1. amorphous InGaZnO4 of low density (5.53 g/cm³), O atom (bonded to 1 In, 1 Ga and 1 Zn at 1.81 to 2.10 Å) (the higher in coupling of 2 such), defect-free, quenched sample 1: LAK on r2SCAN geometries (remark: such values missed their lab check; a learned potential made the glass) ¹⁷O NMR quadrupolar coupling parameter C_Q 4.62 MHz